Calculated properties

bare TiN(100), reaction [C6H6N]* + WOCl4 → Cl* + [C6H6N]WOCl3 at a full inhibitor layer of aniline (bound by aniline → C6H6N* + ½ H2; 4.5 per nm²), 1.78 nm² cell, gas at 10 Pa by transition-state theory on rev-vdW-DF2//r²SCAN+rVV10 (remark: not checked against measurements; from a constrained structure, not a true saddle; in the adsorbed product the ligand only bridges to the surface; other bonds change too; the top may be a constrained point on the way into the layer; with estimated vibrations) => log10 of the back-reaction rate constant in s⁻¹ at 400 °C 4.6
clean copper (110) surface, reaction MoCl5 → MoCl4* + Cl* at a full inhibitor layer of butanethiol (bound by BuSH → C4H9S* + ½ H2; 5.6 per nm²), less one molecule per cell,, 1.08 nm² periodic slab, gas held at 10 Pa by transition-state theory on optB88-vdW//r²SCAN+rVV10 (remark: not checked against measurements; from a constrained structure, not a true saddle; the inhibitors move aside, over an unknown barrier; the top may be a constrained point on the way into the layer; with estimated vibrations) => log10 of the back-reaction rate constant in s⁻¹ at 400 °C 2.6, log10 of the reaction probability at 400 °C -0.3
bare W(110), reaction C7H18NO2Si* → C3H8N* + C4H10O2Si* at a full inhibitor layer of (3-aminopropyl)triethoxysilane (bound by APTES → SiC7H18NO2* + C2H5O*; 1.3 per nm²), 1.48 nm² cell by transition-state theory on optB88-vdW//r²SCAN+rVV10 (remark: r2SCAN+rVV10 missed its lab check on layers' densities and losses; the products may lie far above their lowest places; with estimated vibrations) => log10 of the back-reaction rate constant in s⁻¹ at 250 °C 7.2